First-principles data

Q: What does PBEsol+DMFT give for a neutral vacant nickel site in Ta2Pd9Ni [P4/mmm, #123] (simulation box of 48 atoms)?
A: The largest lasting moment of a d shell in the paramagnet is 0.892 μB and the largest instantaneous moment of a d shell is 1.038 μB.

Q: What does PBEsol+DMFT give for tin incorporated on the iron sublattice in cubic BaFeO3 [Pm-3m, #221] (1 out of 8)?
A: The largest lasting moment of a d shell in the paramagnet is 4.172 μB and the largest instantaneous moment of a d shell is 4.273 μB.

Task: estimate the PBEsol+DMFT result for RuBiO4 [Cmcm, #63].
Answer: largest lasting moment of a d shell in the paramagnet 0.734 μB, largest instantaneous moment of a d shell 1.787 μB and mass enhancement of the quasiparticles 1.671

Q: What does PBEsol+DMFT give for sodium incorporated on the zirconium sublattice in Zr2Fe2In [P4/mbm, #127] (1 out of 12)?
A: The largest lasting moment of a d shell in the paramagnet is 1.580 μB and the largest instantaneous moment of a d shell is 2.209 μB.

Q: What does PBEsol+DMFT give for D03 Fe3Ge?
A: The largest lasting moment of a d shell in the paramagnet is 2.410 μB and the largest instantaneous moment of a d shell is 2.650 μB.

Task: estimate the PBEsol+DMFT result for Y6FeIn2 [P-62m, #189].
Answer: largest lasting moment of a d shell in the paramagnet 0.375 μB and largest instantaneous moment of a d shell 1.847 μB

Q: What does PBEsol+DMFT give for nitrogen incorporated on the sulfur sublattice in MnNi3S4 [P-43m, #215] (1 out of 16)?
A: The largest lasting moment of a d shell in the paramagnet is 0.174 μB and the largest instantaneous moment of a d shell is 2.008 μB.

Q: What does PBEsol+DMFT give for In substituting for V in VS [P-6m2] (1 in 18)?
A: The largest lasting moment of a d shell in the paramagnet is 0.410 μB and the largest instantaneous moment of a d shell is 1.961 μB.

Q: What does PBEsol+DMFT give for the (110) facet of Ti3Au5 [P4/mmm, #123] (film thickness 4.8 Å)?
A: The largest lasting moment of a d shell in the paramagnet is 0.882 μB, the largest instantaneous moment of a d shell is 1.816 μB and the mass enhancement of the quasiparticles is 1.816.

Task: estimate the PBEsol+DMFT result for Cr substituting for Ga (site 2 of 2) in β-Ga2Se3 [Cc] (1 in 12).
Answer: largest lasting moment of a d shell in the paramagnet 3.313 μB and largest instantaneous moment of a d shell 3.508 μB

Q: What does PBEsol+DMFT give for HfZrVSe6 [R3, #146]?
A: The largest lasting moment of a d shell in the paramagnet is 1.301 μB, the largest instantaneous moment of a d shell is 2.071 μB and the mass enhancement of the quasiparticles is 2.099.

Q: What does PBEsol+DMFT give for the (101) facet of Fe2IrAl3 [P4/mmm, #123] (film thickness 11.0 Å)?
A: The largest lasting moment of a d shell in the paramagnet is 2.440 μB and the largest instantaneous moment of a d shell is 2.645 μB.